Calculated properties

W₂InCuO₈ (space group P2) by DFT (PBEsol) (remark: doubtful) => me* 1.97 m0
Fe₃Mn (space group C2/m) by PET-OMat-S (machine-learned potential) => wavenumber of the lowest-lying optical phonon at the Brillouin zone centre (negative if imaginary) 113.7 cm-1